Simulation summary

formula & space group & case & method & remark & M$_{tot}$ per cell [μB] & maximum site-projected spin moment [μB] \\
\hline
willemite-II Si$_{3}$N$_{4}$ & I$\bar{4}$3d & neutral Vac$_\text{Si}$ defect, 28-atom cell & DFT-LDA & - & 4 & 0.599 \\
wurtzite SiC & - & N$_\text{C}$ defect, 1 in 18 & DFT (PBEsol) & doubtful & 0.101 & 0.002 \\